Computed values

A surface Ta atom (bonded to 10 Ta, and to O and C of the adsorbate; 0.1 Å above the adsorbate-free surface's top heavy atom; one of 5 alike) beside the adsorbed product of the step Mo(CO)6 → Mo(CO)5* + CO* on uncovered (110) face of tantalum (0.81 nm⁻² coverage) was studied in PBEsol ΔSCF on r²SCAN+rVV10 geometries (remark: its lab check passed, but had no case like this; the product may have lower forms), where its BE(Ta 4f7/2) relative to the Fermi edge with single-line experimental calibration equals 22.24 eV and its Ta 4f7/2 CLS relative to the substrate component equals 0.68 eV.